First-principles data

We ran DFT-r2SCAN on Zn2GaO2N [Cmc21] (temperature: 300) and found that its largest eigenvalue of κ_lat (r2SCAN, phonon BTE, T = 300 K) is 41.51 W/m·K, its direction-averaged phonon thermal conductivity of the isotopically pure crystal at room temperature from the Boltzmann transport equation with r2SCAN is 38.88 W/m·K, its Γ_4ph/Γ_total of heat-carrying phonons at room temperature (r2SCAN, BTE) is 8.6 %, its Λ at κ_cum/κL = 0.5 (r2SCAN phonon BTE, 300 K) is 169.4 nm, its κph,a (300 K, r2SCAN BTE) is 41.51 W/m·K and its b-axis lattice thermal conductivity at room temperature from the Boltzmann transport equation with r2SCAN is 26.55 W/m·K.
We ran phonons at Γ and the response to a field (r2SCAN+rVV10) on Tl2HgSnTe4 [I-42m] and found that its zero-frequency dielectric constant ε(0) given to AMSET is 31.6 and its effective polar-optical-phonon (POP) energy is 9 meV.
We ran DFT-r2SCAN on ordered Sc0.5Ga0.5N [Pna2_1, no. 33] and found that its average sound velocity vm is 4.01 km s⁻¹, its fastest elastic wave speed in any crystal direction is 7.68 km s⁻¹, its min. single-crystal sound speed (all directions) is 2.90 km s⁻¹, its polycrystalline acoustic impedance is 33.7 MRayl and its Cahill minimum thermal conductivity κ_min at room temperature is 1.19 W/m·K.
We ran Boltzmann transport at a constant relaxation time (r2SCAN's bands fitted to HSE06's, with spin-orbit coupling) on cinnabar (HgS) [P3221] and found that its n-type PF_best/PF_worst at 600 K and the optimal doping for the best axis is 1.5, its p-type PF_best/PF_worst at 600 K and the optimal doping for the best axis is 2.8 and its hole complexity factor at 600 K and p = 10²¹ cm⁻³ is 1.9.
When ErNiGa4 intermetallic [Cmcm, no. 63] is calculated with DFT-r2SCAN, the ρ is 8.46 g/cm³, the energy relative to competing phases is 7 meV atom⁻¹ and the total DOS at the Fermi energy is 0.29 per eV per atom.
We ran DFT-r2SCAN on ordered Mg0.25Zn0.75O [Cm, no. 8] (remark: without LO-TO splitting) and found that its highest phonon wavenumber at q = 0 (without LO–TO splitting) is 554 cm-1.
When Sm4RhTl intermetallic [F-43m, no. 216] is calculated with DFT-r2SCAN, the clean-limit coherence length (r2SCAN) is 311 nm, the intrinsic London penetration depth calculated with r²SCAN is 147 nm, the r2SCAN product λ⟨ω²⟩ of EPC constant and mean square phonon frequency is 47 meV² and the Allen-Dynes logarithmic average frequency ωln calculated with the r2SCAN functional is 8.2 meV.
When the (110) surface of Cu2ZnSiTeS3 [Pmn2_1, no. 31] is calculated with DFT-r2SCAN, the surface energy σ is 0.24 J m-2.
When Cu2CdSiTe2S2 [C2] is calculated with r2SCAN+rVV10, the elastic shear modulus is 26 GPa and the Young's modulus is 70 GPa.
We ran HSE06, with r2SCAN's spin-orbit correction on hexagonal InGaO3 and found that its calculated band gap energy Eg of the photodiode material is 3.28 eV.
When ScGe [Cmcm] is calculated with DFT-r2SCAN, the elastic shear modulus is 64 GPa and the Young's modulus is 158 GPa.
When Mo5GaC2 (molybdenum gallium carbide) [Immm, no. 71] is calculated with DFT-r2SCAN, the V/N is 12.9 Å3/atom.